| Crystal | System | Theory | Remark | C_Q(¹⁷O) [MHz] | Electric-field-gradient (EFG) asymmetry η |
|---|---|---|---|---|---|
| InGaZnO<sub>4</sub> in the amorphous phase | O atom (bonded to 2 In, 1 Ga and 1 Zn; 3.47 Å from the defect) at interstitial H (charge +1; as a hydroxyl; nearest metals Zn at 2.2 Å, Ga at 2.3 Å, In at 2.4 Å, In at 2.6 Å and Zn at 2.7 Å) | r2SCAN meta-GGA | such values missed their lab check; a learned potential made the glass | -1.66 | 0.59 |